Simulation summary

## BaPtGe3 (I4mm), (110) surface
r2SCAN results
E_vac − EF: 3.61 eV

## MgY₂Ge₂ (P4/mbm), (211) surface plane
PBEsol results
E_vac − EF: 3.64 eV

## InCd₂Cu₂ (P3̄m1), (011̄1) surface plane
r2SCAN results
E_vac − EF: 4.01 eV

## SnIrO4 (Cmmm), (100) surface
r2SCAN results
E_vac − EF: 5.81 eV

## GaNi₃Nb₂ (P6₃/mmc), (0001) surface plane
r2SCAN results
E_vac − EF: 4.20 eV

## Zr₈ZnN₄ (I4/m), (310) surface plane
PBEsol results
E_vac − EF: 3.62 eV

## Hf3TiN (C2/m), (001) surface
r2SCAN results
E_vac − EF: 4.01 eV

## Pd₄RbS₂ (P4₂/mnm), (100) surface plane
r2SCAN results
E_vac − EF: 3.20 eV